Simulation summary

[PBE+D3(BJ)] Bi2SbTe3 in P3m1: unit cell dimension a = 4.373 Å, lattice parameter c = 23.68 Å, ρ = 7.814 g/cm^3, average nearest-neighbor distance = 3.070 Å
[HSE] cubic Cu3SbS4 in I-43m, cubic, lattice parameters set to Na3SbS4 values: computed Eg (direct) = 1.916 eV [expt.: unstrained Cu3SbS4 (famatinite, I-42m): band gap 0.74 eV (298 K)]
[r2SCAN+D3(BJ)] TaMoS3Se in P3m1: mean atomic volume = 19.3 Å³/atom
[RPBE] hexagonal Sc2GaAlO6 in P-6m2, hexagonal, at a pressure of 4 GPa: me* = 0.59 m₀
[GGA-PBEsol] tetragonal NaCa in P4/mmm, tetragonal: enthalpy of formation = 0.08 eV per atom
[WC] W3MoTe8, sheet: computed Eg (direct) = 1.190 eV
[PBE+U] monoclinic BaMnNiF7 in C2, monoclinic: mean atomic volume = 13.7 Å³/atom
[rev-vdW-DF2] monoclinic WMo3O12 in Pm, monoclinic, -2.4% uniaxial deformation along [100]: longest W bond length in the first coordination shell = 1.960 Å, mean lateral strain ε_lat = 0.870 %
[r2SCAN+rVV10] monoclinic Sc3B4N7 in Cm, monoclinic, at a pressure of 2 GPa: me* = 0.59 m₀
[GGA-PBEsol] tetragonal NbRuAl2 in I-4m2, tetragonal: unit cell dimension a = 3.943 Å, lattice parameter c = 7.692 Å, ρ = 6.884 g/cm^3, average nearest-neighbor distance = 2.754 Å
[revTPSS] alpha-SnO in P4/nmm, tetragonal: DOS within ~0.2 eV of EF = 0.053 states/eV per atom
[PW91] cubic CaAu2In in Fm-3m, cubic, lattice parameters set to YAu2In values: computed E_gap = 0.00 eV